Computed values

Ge2SbAsF10 [P1] was studied in vdW-DF3-opt2 (remark: doubtful: the cell and its end members may not have kept one structure), where its E_mix (ref. GeSbF5 and GeAsF5, both P1) equals 4.542 meV atom⁻¹.